DFT results

[HSE06 on r2SCAN geometries] In-Ga-Zn oxide (amorphous, 3:2:1 metal atomic ratio), In atom (bonded to 6 O; 3.54 Å from the defect) at an O vacancy holding one H (charge -1; as H on metal; the missing O was bonded to 1 In, 1 Ga and 1 Zn; nearest metals In at 1.9 Å, Ga at 2.0 Å, Zn at 2.4 Å, In at 2.5 Å and Ga at 3.0 Å) (remark: such values missed their lab check, which had only other elements; a learned potential made the glass; it may ionize in a larger cell; metals trap two of the electrons, and in HSE06 such forms are almost never as stable as charge +1; includes a lasting rearrangement of the glass): quadrupole coupling C_Q of ¹¹⁵In = -113 MHz
[DFT-r2SCAN] In2O3 with an amorphous structure, In atom (neighbours O at 2.16, 2.19, 2.21, 2.24 and 2.36 Å; H at 1.94 Å; nearest metal In at 2.96 Å; 1.94 Å from the defect) at interstitial H (charge -1; as H on metal; nearest metals In at 1.9 Å, In at 2.1 Å, In at 2.9 Å, In at 3.3 Å and In at 3.4 Å) (remark: such values missed their lab check, which had only other elements; a learned potential made the glass; usually not the lowest form at this charge): quadrupole coupling C_Q of ¹¹⁵In = 205 MHz, field-gradient asymmetry η = 0.71
[DFT-r2SCAN] amorphous ternary oxide containing indium and gallium in a mole ratio of 2 to 1, In atom (bonded to 6 O; to 5 O without the defect; 2.76 Å from the defect) at interstitial H (charge +1; as a hydroxyl; nearest metals In at 2.3 Å, In at 2.5 Å, In at 2.8 Å, In at 2.8 Å and In at 2.8 Å) (remark: such values missed their lab check, which had only other elements; a learned potential made the glass): quadrupole coupling C_Q of ¹¹⁵In = 270 MHz, field-gradient asymmetry η = 0.29
[HSE06 on r2SCAN geometries] In-Ga-Zn oxide (amorphous, 10:1:1 metal atomic ratio), In atom (bonded to 5 O; to 6 O without the defect; 3.38 Å from the defect) at an O vacancy holding one H (charge +1; as H on metal; the missing O was bonded to 4 In; nearest metals In at 2.0 Å, In at 2.5 Å, In at 2.6 Å, In at 3.4 Å and In at 4.2 Å) (remark: such values missed their lab check, which had only other elements; a learned potential made the glass): quadrupole coupling C_Q of ¹¹⁵In = 245 MHz
[LAK on r2SCAN geometries] amorphous In-Ga-Zn oxide (In:Ga:Zn = 2:3:1), In atom (bonded to 5 O at 2.07 to 2.17 Å) (the higher in coupling of 2 such), defect-free, quenched sample 5 (remark: such values missed their lab check, which had only other elements; a learned potential made the glass): quadrupole coupling C_Q of ¹¹⁵In = 148 MHz
[LAK on r2SCAN geometries] amorphous In-Ga-Zn oxide (In:Ga:Zn = 1:3:2), In atom (with a share of the trapped electrons; neighbours O at 2.05, 2.19 and 2.27 Å; nearest metal In at 2.91 Å; 1.8 Å from the defect) at an O vacancy with one H 2.5 Å away (charge -1; as H on metal; the missing O was bonded to 2 In, 1 Ga and 1 Zn; the metals nearest to the vacant site are In at 1.8 Å, In at 1.9 Å, Ga at 2.3 Å, Zn at 2.5 Å and Zn at 3.7 Å) (remark: such values missed their lab check, which had only other elements; a learned potential made the glass; metals trap two of the electrons, and in HSE06 such forms are almost never as stable as charge +1): quadrupole coupling C_Q of ¹¹⁵In = -376 MHz, field-gradient asymmetry η = 0.65
[LAK on r2SCAN geometries] amorphous ternary oxide containing indium and gallium in a mole ratio of 3 to 1, In atom (bonded to 5 O; 3.39 Å from the defect) at an O vacancy holding two H (charge 0; as two H on metals; the missing O was bonded to 3 In and 1 Ga; nearest metals Ga at 2.1 Å, In at 2.2 Å, In at 2.2 Å, In at 2.3 Å and In at 3.6 Å) (remark: such values missed their lab check, which had only other elements; a learned potential made the glass): quadrupole coupling C_Q of ¹¹⁵In = -77 MHz
[LAK on r2SCAN geometries] amorphous ternary oxide containing indium and zinc in a mole ratio of 2 to 1, In atom (bonded to 6 O; 2.61 Å from the defect) at interstitial H (charge -1; as a hydroxyl; nearest metals Zn at 2.4 Å, In at 2.6 Å, In at 2.7 Å, Zn at 2.8 Å and In at 2.9 Å) (remark: such values missed their lab check, which had only other elements; a learned potential made the glass; it may ionize in a larger cell; metals trap two of the electrons, and in HSE06 such forms are almost never as stable as charge +1; includes a lasting rearrangement of the glass): quadrupole coupling C_Q of ¹¹⁵In = -154 MHz
[DFT-r2SCAN] amorphous ternary oxide containing indium and zinc in a mole ratio of 5 to 1, In atom (bonded to 5 O; 2.63 Å from the defect) at interstitial H (charge +1; as a hydroxyl; nearest metals Zn at 2.3 Å, In at 2.4 Å, In at 2.4 Å, In at 2.6 Å and In at 3.7 Å) (remark: such values missed their lab check, which had only other elements; a learned potential made the glass): quadrupole coupling C_Q of ¹¹⁵In = 173 MHz, field-gradient asymmetry η = 0.11
[LAK on r2SCAN geometries] amorphous ternary oxide containing indium and zinc in a mole ratio of 1 to 2, In atom (bonded to 5 O; to 6 O without the defect; 2.81 Å from the defect) at interstitial H (charge +1; as a hydroxyl; nearest metals Zn at 2.5 Å, Zn at 2.5 Å, Zn at 2.7 Å, Zn at 2.7 Å and In at 2.8 Å) (remark: such values missed their lab check, which had only other elements; a learned potential made the glass; the sign means little, as η is near 1): quadrupole coupling C_Q of ¹¹⁵In = 296 MHz